First-principles data

PBEsol run on grain-boundary diffusion of Cl in the bcc Mo Σ13 (510)[001] symmetric tilt boundary (remark: the same calculation in r2SCAN missed its lab check) finished: ΔE_seg (reference: most stable solute site in bulk Mo, negative = segregation favored) = -2.24 eV